DFT results

Formula	Space group	Case	Method	Remark	Result
MgSc₂PbO₆	Imm2	-	DFT (PBEsol)	-	hole effective mass (harmonic mean over directions) 0.950 m₀
LaAgW₂O₈	C2/m	-	DFT (PBEsol)	doubtful	hole effective mass (harmonic mean over directions) 3.082 m₀
Zn₃In₂Si₃N₈	Pm	under uniaxial strain of -1.5% in the [100] direction, other dimensions fixed	DFT (PBEsol)	-	hole effective mass (harmonic mean over directions) 0.773 m₀; strain energy Es 2.277 meV/atom; uniaxial stress (tension positive) -4.048 GPa
InAlPCl	R3m	-	vdW-DF-cx	doubtful	hole effective mass (harmonic mean over directions) 0.407 m₀
Cd₅ZnS₅Se	P2	+3% axial strain in the [001] direction	r2SCAN meta-GGA	-	hole effective mass (harmonic mean over directions) 0.343 m₀; strain energy Es 2.363 meV/atom; uniaxial stress (tension positive) 1.131 GPa
YLuO₃	R3c	-1.5% axial strain in the [112̄0] direction	DFT (PBEsol)	doubtful	hole effective mass (harmonic mean over directions) 2.623 m₀
PbGeO2	P4/nmm	-	r2SCAN meta-GGA	-	hole effective mass (harmonic mean over directions) 1.669 m₀
Ba₂SnTiO₆	Fm3̄m	-2% axial strain in the [110] direction	DFT (PBEsol)	doubtful	hole effective mass (harmonic mean over directions) 1.042 m₀